First-principles data

| Formula | Functional | Volume added by the dopant [Å³] | Energy left once the dopant is taken out [eV] | Volume change left once the dopant is taken out, in size [Å³] |
|---|---|---|---|---|
| substitutional P on Si site 1 of plane 5, with 4 Si nearest neighbors, in sample 17 of an amorphous Ti0.50Si0.50 contact to Si | r2SCAN | -1.19 | -3e-05 | 0.076 |